MACE-MPA-0 (machine-learned potential) predicts that InBSb₂ in R3m has a shear modulus (Hill average) of 14.37 GPa, a Young's modulus (Hill average) of 38.39 GPa, an elastic constant C11 of 51.40 GPa, an elastic constant C12 of 18.83 GPa, an elastic constant C13 of 56.77 GPa and an elastic constant C33 of 119.8 GPa.